- freestanding Hf0.5Zr0.5O2 membrane with (001) faces and 6 cation layers, derived from the polar oIII polymorph (Pca2_1), polar c axis, alternating Hf and Zr planes, 1 HF adsorbed on each surface per 26 Å² cell, surfaces labeled by the as-cut polarization: r2SCAN on r2SCAN+rVV10 geometries (remark: not checked against measurements; the film left that phase as it relaxed, and what it became depends on the search; rough, as the bare film leaves this phase) binding energy per adsorbed HF relative to the pristine film (negative for favorable binding) -1.897 eV